First-principles data

| Crystal | Space group | Case | Method | Result |
|---|---|---|---|---|
| HfZr5N6(010) | C2/m | 9.6 Å thin film | PBEsol | computed energy band gap 0.00 eV |
| HfZr2N4 | Imma | - | PET-MAD-S 1.6 (machine-learned potential) | E_form -1.89 eV per atom |
| MgB2TiO6 | R-3 | Al_Ti defect, 1 out of 4 | PBE | lattice parameter a 4.675 Å; c-axis lattice parameter 14.71 Å; mean dopant–neighbour distance over the 6 closest atoms 1.946 Å; volume change per atom -1.056 % |
| YLuO3 | R32 | - | MACE-MPA-0 (machine-learned potential) | cell volume per atom 14.2 Å³/atom |
| TaNb2CN2 | P3m1 | neutral Va_Ta defect, 24-atom host supercell, chemical potentials taken from the elemental phases | r2SCAN | energy of formation 4.09 eV |
| TiMoAl6 | C2/m | - | r2SCAN | density of states within about 0.4 eV of the Fermi energy 0.251 states/eV per atom |
| CuInAlO4 | R3m | - | PBEsol | density of states within about 0.4 eV of the Fermi energy 0.317 states/eV per atom; spin polarization near EF -62.89 %; maximum local spin moment 0.609 μ_B |
| K3Cl2Br | Immm | - | PBE+D3(BJ) | computed min. direct gap 4.904 eV |